We ran AM05 on a (100) slab of PtRhTiZn (space group I-4m2) (8.0 Å thin film) and found that its average DOS within approximately ±0.2 eV of the Fermi level is 0.758 states/eV per atom.
When Be3Zn3SeTe5 (space group P3m1) is calculated with DFT (LDA), the computed largest eigenvalue gap in the neighborhood of the Fermi level is 0.862 eV and the computed gap between the highest occupied and lowest unoccupied levels is 0.862 eV.
When Cu3Nb2Ru3 (space group P-3m1) is calculated with DFT (r2SCAN), the average DOS within approximately ±0.4 eV of the Fermi level is 0.558 states/eV per atom.
When neutral Nb_i in ordered Ta1.75Nb0.25C (space group P3m1) (vs. pure elements, 48 atoms/cell) is calculated with DFT-PBEsol, the defect formation enthalpy ΔHf is 7.94 eV.
We ran TM on AlMnSi (space group P4/nmm) and found that its average DOS within approximately ±0.4 eV of the Fermi level is 0.406 states/eV per atom, its spin polarization near the Fermi level is -20.61 % and its maximum site-projected spin moment is 1.923 μ_B.
We ran WC on a (111) slab of Ga3Y (space group Pm-3m) (14.6 Å thin film) (remark: doubtful: it includes the strain energy of another functional's geometry) and found that its surface formation energy is 1.02 J/m².
When a (010) slab of NiSiV (space group Pnma) (3.5 Å thin film) is calculated with MACE-MPA-0 (machine-learned potential), the surface formation energy is 2.25 J/m².
When a 2D slab of Ga3In3SeTe5 (space group Cm) (number of layers: 1) is calculated with r2SCAN+D3(BJ) (remark: doubtful), the electron affinity χ is 3.60 eV.
When a (010) slab of Co2Fe5Mn (space group Cmm2) (9.9 Å thin film) is calculated with MEAM (force field), the surface formation energy is 2.17 J/m².
When Ge3Pd2Si3Sr2 (space group C2) is calculated with MS-PBEl, the computed bandgap energy is 0.00 eV.
We ran rMS-RPBEl on Se_Ti in ilmenite-type NiO3Ti (1 in every 8 substituted) (remark: not the ground state) and found that its computed largest eigenvalue gap in the neighborhood of the Fermi level is 1.599 eV and its computed gap between the highest occupied and lowest unoccupied levels is 1.599 eV.
We ran HSE06+D3(BJ) on a 2D slab of ordered SnS1.6Se0.4 (space group C2/m) (number of layers: 1) and found that its VBM depth below vacuum is 6.76 eV.
When a (010) slab of AuGaTe3 (space group P-1) (6.4 Å thin film) is calculated with mBEEF, the electron affinity χ is 4.43 eV.
When a (100) slab of Ru3TaTi2 (space group Cmmm) (8.7 Å thin film) is calculated with vdW-DF3-opt1 (remark: doubtful: it includes the strain energy of another functional's geometry), the surface formation energy is 2.67 J/m².
When neutral Va_Ir in Al3IrRh2 (space group P4/mmm) (supercell of 24 atoms) is calculated with DFT (r2SCAN), the average DOS within approximately ±0.4 eV of the Fermi level is 0.285 states/eV per atom.
We ran DFT (r2SCAN) on Ir5Nb2V (space group Amm2) and found that its formation energy per atom is -0.62 eV atom⁻¹.
When GeMnNi4 (space group C2/m) is calculated with PET-OMat-S (machine-learned potential), the frequency of the lowest Γ-point optical mode (negative values denote imaginary frequencies) is 147.6 cm^-1.
We ran HSEsol on a (11-20) slab of Au2Ga2LaZn (space group P-3m1) (8.8 Å thin film) (remark: doubtful: it includes the strain energy of another functional's geometry) and found that its surface formation energy is 1.17 J/m².
We ran DFT (r2SCAN) on a (010) slab of In2Mg5Sr (space group Immm) (4.3 Å thin film) and found that its WF is 3.21 eV.
When W substituting for Hf (6-fold site) in Hf10VSnSb4 (space group C2) (1 in 20) is calculated with SCAN+rVV10, the average DOS within approximately ±0.4 eV of the Fermi level is 0.734 states/eV per atom.
When neutral Va_Ag (site 6 of 7) in Ag7Pt5 (space group Pm) (supercell of 36 atoms) is calculated with hybrid DFT (HSE06), the average DOS within approximately ±0.4 eV of the Fermi level is 0.343 states/eV per atom.
We ran HISS+SOC on S4SnZn3 (space group P-43m) and found that its atomic volume is 22.7 Å3/atom.
When LaYCu2Hf4N8 (space group Amm2) is calculated with DFT (r2SCAN), the atomic volume is 12.3 Å3/atom.
We ran MVS on MgNi5Te6 (space group P-31m) and found that its computed bandgap energy is 0.00 eV.
We ran DFT (LDA) on Si_As in wurtzite AsIn (space group P6_3mc) (doped with 6.25% silicon) and found that its computed gap between the highest occupied and lowest unoccupied levels is 0.000 eV.
When Au3Bi2FrK2 (space group R-3m) is calculated with DFT (r2SCAN), the atomic volume is 33.8 Å3/atom.
When a (11-20) slab of AsN2PV4 (space group P-6m2) (6.0 Å thin film) is calculated with DFT (r2SCAN), the WF is 4.59 eV.
We ran DFT-PBEsol on Hg_Al in AlBiO3 (space group P4mm) (1 in every 8 substituted) and found that its substitutional energy is 8.64 eV.
When a 2D slab of NbSeTe (space group R3m) (N = 2 layers) is calculated with r2SCAN+D3(BJ), the average DOS within approximately ±0.2 eV of the Fermi level is 0.981 states/eV per atom.
We ran hybrid DFT (HSE06) on a (10-10) slab of Ag7Pd2 (space group P-31m) (17.0 Å thin film) (remark: doubtful: it includes the strain energy of another functional's geometry) and found that its surface formation energy is 1.04 J/m².
When a (110) slab of AuGaZn4 (space group P4/mmm) (7.3 Å thin film) is calculated with r2SCAN+SOC, the surface formation energy is 0.49 J/m².
We ran hybrid DFT (HSE06) on Hf_Ti (next to 1 Ru) in RuTaTi4 (space group C2/m) (1 in every 24 substituted) and found that its average DOS within approximately ±0.4 eV of the Fermi level is 0.694 states/eV per atom.